Computed values

Calculations on Ruddlesden-Popper Sr4Zr3O10 ((001) film at 0% biaxial strain, space group P21/c) with r²SCAN+rVV10 (remark: not checked against measurements; the Ruddlesden-Popper cell can't hold tilts that may lower it) yield a strain energy referenced to the fully relaxed, stress-free cell of 0.0 meV per formula unit and a mean in-plane stress (positive for tension) of 0.0 GPa.
Calculations on the layered Ruddlesden-Popper perovskite Ba<sub>4</sub>Ti<sub>3</sub>O<sub>10</sub> ((001) film at -2% biaxial strain, space group Fmm2) with r²SCAN+rVV10 (remark: not checked against measurements) yield a strain energy referenced to the fully relaxed, stress-free cell of 123.2 meV per formula unit and a mean in-plane stress (positive for tension) of -4.7 GPa.
Calculations on the layered Ruddlesden-Popper perovskite Ba<sub>4</sub>Zr<sub>3</sub>O<sub>10</sub> ((001) film at -2% biaxial strain, space group Cmce) with r²SCAN+rVV10 (remark: not checked against measurements; the Ruddlesden-Popper cell can't hold tilts that may lower it) yield a strain energy referenced to the fully relaxed, stress-free cell of 197.7 meV per formula unit and a mean in-plane stress (positive for tension) of -5.7 GPa.
With DFT (PBEsol), we obtain for NaTaO<sub>3</sub> in its perovskite form ((110) film at 0% biaxial strain, space group P-1) (remark: not checked against measurements) a strain energy referenced to the fully relaxed, stress-free cell of 0.6 meV per formula unit and a mean in-plane stress (positive for tension) of 0.0 GPa.
With r²SCAN+rVV10, we obtain for the layered Ruddlesden-Popper perovskite Sr<sub>4</sub>Hf<sub>3</sub>O<sub>10</sub> ((001) film at +2% biaxial strain, space group P21/c) (remark: not checked against measurements; the Ruddlesden-Popper cell can't hold tilts that may lower it) a strain energy referenced to the fully relaxed, stress-free cell of 161.0 meV per formula unit and a mean in-plane stress (positive for tension) of 5.4 GPa.